Computed values

compound  symmetry  method  mean electron effective mass [electron masses]
PaIBr6  C2/m  r2SCAN+rVV10  1.50
MnOF  R-3m  r2SCAN+U  0.89
NpPdCdO6  P-31c, No. 163  DFT-r2SCAN  5.70
Mn2CsSbCl8  R32, No. 155  r2SCAN+U+rVV10  8.00
Ac2P3N7  C2/c, No. 15  DFT-r2SCAN  1.00
C8H14MgN4O8  P21/c, No. 14  r2SCAN+rVV10  36.00
MnCaSiO4  Cmcm, No. 63  r2SCAN+U  0.46
TiRb2Cl4  I4/mmm, No. 139  r2SCAN+U+rVV10  4.60
Os4ThAs12  Im-3, No. 204  DFT-r2SCAN  1.00
Ba6N3IBr2  P-3m1, No. 164  r2SCAN+rVV10  0.60
FeSn2C6N6  P-3, No. 147  r2SCAN+rVV10  2.20
Ca4TeSe3  P2/c  r2SCAN+rVV10  0.40